Simulation summary

r²SCAN gives ε-Lu2S3 a NN Lu–S separation of 2.65 angstrom.